HSE06 gives Y on Hf's site next to a vacancy of O in HfO2 (Pca21) (charge +2, spin 1/2, on the O site with 3 Hf at a mean 2.10 Å, about C1 symmetry, nucleus: O with 3 Hf at 2.03 to 2.18 Å, 4.95 Å from the atom with the most spin) (remark: the electron may be partly the host's own) an isotropic ¹⁷O hyperfine coupling a of -3.13 MHz, an axial ¹⁷O hyperfine coupling b (A∥ = a + 2b) of -3.39 MHz, a quadrupole coupling eQVzz/h of ¹⁷O of 1.81 MHz, a field-gradient asymmetry η of 0.33, a net spin on the atom (in its Voronoi cell) of 0.018 electrons and a net s spin on the atom (in its PAW sphere) of 0.001 electrons.

DD-PBE0 on HSE06 geometries predicts that a Sc–Nb defect pair (ScZr–NbZr) in m-ZrO2 (charge -1, spin 1/2, about C1 symmetry, nucleus: O with 1 Nb at 2.04 Å and 2 Zr at 2.05 to 2.18 Å, 2.04 Å from the atom with the most spin) has an isotropic ¹⁷O hyperfine coupling a of 2.20 MHz, an axial ¹⁷O hyperfine coupling b (A∥ = a + 2b) of -3.16 MHz, a quadrupole coupling eQVzz/h of ¹⁷O of -1.33 MHz and a net spin on the atom (in its Voronoi cell) of 0.027 electrons.

DD-PBE0 on HSE06 geometries predicts that an Y–C defect pair (YHf–CO) in HfZrO4 (Pc) (polar orthorhombic phase, Hf and Zr in alternate (001) planes, charge 0, spin 1/2, on the O site with 2 Hf and 2 Zr at a mean 2.19 Å, about C1 symmetry, nucleus: O with 2 Zr at 2.03 to 2.17 Å and 1 Hf at 2.11 Å, 2.69 Å from the atom with the most spin) (remark: this charge is never the stable one) has an isotropic ¹⁷O hyperfine coupling a of -11.7 MHz, an axial ¹⁷O hyperfine coupling b (A∥ = a + 2b) of -5.18 MHz, a quadrupole coupling eQVzz/h of ¹⁷O of 1.40 MHz and a net spin on the atom (in its Voronoi cell) of 0.036 electrons.

r2SCAN on HSE06 geometries predicts that C on O's site next to interstitial K in α-quartz SiO2 (P3221) (charge +1, spin 1, about C1 symmetry, nucleus: O with 2 Si at 1.62 to 1.63 Å and 1 K at 3.21 Å, 2.74 Å from the atom with the most spin) (remark: in a test radical the isotropic part was over 25% off the all-electron value) has an isotropic ¹⁷O hyperfine coupling a of -13.8 MHz and an axial ¹⁷O hyperfine coupling b (A∥ = a + 2b) of -1.84 MHz.

r2SCAN on HSE06 geometries predicts that B on Mg's site next to a vacancy of O in MgO (Fm-3m) (charge +2, spin 1/2, about Cs symmetry, nucleus: O with 6 Mg at 2.08 to 2.13 Å, 3.67 Å from the atom with the most spin) (remark: in a test radical the isotropic part was over 25% off the all-electron value) has an isotropic ¹⁷O hyperfine coupling a of -15.2 MHz and an axial ¹⁷O hyperfine coupling b (A∥ = a + 2b) of -2.93 MHz.

HSE06 predicts that an O–Hf defect pair (O(i)–Hf(Al)) in alpha-Al2O3 (R-3c) (charge 0, spin 1/2, about C1 symmetry, nucleus: O with 2 O at 1.88 to 2.12 Å, 2 Al at 1.89 to 1.91 Å and 1 Hf at 2.08 Å, part of the defect, 1.88 Å from the atom with the most spin) (remark: this charge is never the stable one) has an isotropic ¹⁷O hyperfine coupling a of -115 MHz, an axial ¹⁷O hyperfine coupling b (A∥ = a + 2b) of -69.5 MHz, a quadrupole coupling eQVzz/h of ¹⁷O of -6.10 MHz, a field-gradient asymmetry η of 0.49, a net spin on the atom (in its Voronoi cell) of 0.400 electrons and a net s spin on the atom (in its PAW sphere) of 0.016 electrons.